Simulation summary

IrPtZn5 (P4/mmm)
functional: r2SCAN
reflectance at a wavelength of 450 nm: 55 %
reflectance at a wavelength of 550 nm: 64 %
reflectance at a wavelength of 633 nm: 63 %
reflectance at a wavelength of 650 nm: 63 %

AlZnMg2 (Amm2)
functional: r2SCAN
mean Bader atomic volume of magnesium: 7.3 Å^3
mean Bader atomic volume of zinc: 30.2 Å^3
mean Bader atomic volume of aluminum: 29.8 Å^3